DFT results

SiTiZr (I4/mmm, #139) (-1.2% biaxial strain in the (001) plane) was studied in DFT-LDA, where its density of electronic states g(E) within roughly 0.2 eV on either side of the Fermi level equals 0.769 states/eV per atom, its strain-induced change in total energy equals 4.715 meV per atom and its half-trace of the in-plane stress tensor (compression negative) equals -3.854 GPa.
N4TaTiV2 (Pmm2, #25) was studied in r2SCAN+SOC, where its density of electronic states g(E) within roughly 0.2 eV on either side of the Fermi level equals 0.542 states/eV per atom.
Within r2SCAN meta-GGA, Rh3Sn2Sr (P6mm, #183) (remark: doubtful) is found to have a density of electronic states g(E) within roughly 0.2 eV on either side of the Fermi level of 0.393 states/eV per atom.
rock salt gallium phosphide (Fm-3m, #225) was studied in MS2, where its density of electronic states g(E) within roughly 0.2 eV on either side of the Fermi level equals 0.523 states/eV per atom and its average electron speed at the Fermi level equals 8.035 10⁵ m/s.
Within rMS-RPBEl, ScPt2Pb (Fm-3m) is found to have a density of electronic states g(E) within roughly 0.2 eV on either side of the Fermi level of 0.488 states/eV per atom and an average electron speed at the Fermi level of 6.935 10⁵ m/s.
Within mBEEF, CaGePdSi2 (I4mm, #107) is found to have a density of electronic states g(E) within roughly 0.2 eV on either side of the Fermi level of 0.293 states/eV per atom.
ScIrGa2 (Cmcm) (+3% uniaxial strain along [010]) was studied in HSE06 hybrid DFT, where its density of electronic states g(E) within roughly 0.2 eV on either side of the Fermi level equals 0.491 states/eV per atom, its strain-induced change in total energy equals 6.912 meV per atom and its stress along the uniaxial loading direction (positive for tension) equals 4.021 GPa.
W2IrPt (Cmmm) was studied in optB88-vdW, where its density of electronic states g(E) within roughly 0.2 eV on either side of the Fermi level equals 0.645 states/eV per atom.
Al2NiRh (Cm, #8) was studied in HSEsol, where its density of electronic states g(E) within roughly 0.2 eV on either side of the Fermi level equals 0.276 states/eV per atom and its average electron speed at the Fermi level equals 6.787 10⁵ m/s.
Mn3CdN (Pm-3m) (on the lattice of Mn3ZnN) was studied in HSE06 hybrid DFT, where its density of electronic states g(E) within roughly 0.2 eV on either side of the Fermi level equals 0.282 states/eV per atom, its degree of spin polarisation around EF equals -27.97 % and its largest local spin magnetic moment μ_spin equals 3.618 μB.
Within HSE06 hybrid DFT, GeSe2 (germanium diselenide) (P63mc, #186) (-4.5% biaxial strain in the (0001) plane) is found to have a density of electronic states g(E) within roughly 0.2 eV on either side of the Fermi level of 0.111 states/eV per atom.
Cr2NTa (Cmmm, #65) was studied in MS1, where its density of electronic states g(E) within roughly 0.2 eV on either side of the Fermi level equals 0.659 states/eV per atom and its average electron speed at the Fermi level equals 3.357 10⁵ m/s.
Within DFT-LDA, TiNi2 (Fd-3m) (-0.8% uniaxial strain along [001]) is found to have a density of electronic states g(E) within roughly 0.2 eV on either side of the Fermi level of 1.327 states/eV per atom, a strain-induced change in total energy of 0.493 meV per atom and a stress along the uniaxial loading direction (positive for tension) of -1.729 GPa.
CaLa2NSn (P4/mmm, #123) was studied in HSE06 hybrid DFT, where its density of electronic states g(E) within roughly 0.2 eV on either side of the Fermi level equals 0.343 states/eV per atom, its isotropic shear modulus μ (Hill approximation) equals 49.29 GPa, its isotropic Young's modulus in the Voigt–Reuss–Hill (VRH) scheme equals 120.1 GPa, its elastic constant C11 equals 149.4 GPa, its elastic constant C12 equals 36.53 GPa and its elastic constant C13 equals 39.15 GPa.
F4Tl2V (I4/mmm, #139) was studied in r2SCAN meta-GGA, where its density of electronic states g(E) within roughly 0.2 eV on either side of the Fermi level equals 0.177 states/eV per atom, its degree of spin polarisation around EF equals 81.07 % and its largest local spin magnetic moment μ_spin equals 2.369 μB.
AuCuTaZn (F-43m, #216) was studied in rMS-RPBEl, where its density of electronic states g(E) within roughly 0.2 eV on either side of the Fermi level equals 0.429 states/eV per atom and its average electron speed at the Fermi level equals 4.791 10⁵ m/s.
Within DFT (PBEsol), CuNi (I41/amd, #141) (on the lattice of AuCu) is found to have a density of electronic states g(E) within roughly 0.2 eV on either side of the Fermi level of 1.614 states/eV per atom, an average electron speed at the Fermi level of 1.748 10⁵ m/s, a degree of spin polarisation around EF of -67.98 %, a largest local spin magnetic moment μ_spin of 0.442 μB, a polarization-averaged intraband plasma energy of 4.434 eV and a free-carrier plasma energy in the ab plane of 4.472 eV.
Ga2LaLuZr (I-4m2, #119) was studied in WC, where its density of electronic states g(E) within roughly 0.2 eV on either side of the Fermi level equals 1.051 states/eV per atom.
Within TM, CdGeN2 (cadmium germanium nitride) (I-4m2, #119) is found to have a density of electronic states g(E) within roughly 0.2 eV on either side of the Fermi level of 0.098 states/eV per atom.
AgAu2Zn (P4/mmm, #123) (at 12 GPa) was studied in r2SCAN meta-GGA, where its density of electronic states g(E) within roughly 0.2 eV on either side of the Fermi level equals 0.246 states/eV per atom and its average electron speed at the Fermi level equals 12.67 10⁵ m/s.
W3Co (Pm-3n) was studied in HSE06 hybrid DFT, where its density of electronic states g(E) within roughly 0.2 eV on either side of the Fermi level equals 0.368 states/eV per atom, its degree of spin polarisation around EF equals -23.95 % and its largest local spin magnetic moment μ_spin equals 2.168 μB.
Within DFT (PBEsol), AgCu4Li5 (Cmmm, #65) (-1.5% uniaxial strain along [100]) is found to have a density of electronic states g(E) within roughly 0.2 eV on either side of the Fermi level of 0.313 states/eV per atom.
PdV2 (P4/nmm, #129) (at 6 GPa) was studied in r2SCAN-L, where its density of electronic states g(E) within roughly 0.2 eV on either side of the Fermi level equals 0.883 states/eV per atom.
Au2InPt (P4/mmm, #123) was studied in DFT-LDA, where its density of electronic states g(E) within roughly 0.2 eV on either side of the Fermi level equals 0.488 states/eV per atom and its average electron speed at the Fermi level equals 6.334 10⁵ m/s.